DFT results

formula; system; method; valence band maximum below the vacuum level [eV]
(111)-oriented silicon-I surface; 15.8 Å layer with hydrogen surface passivation; HSEsol; 5.14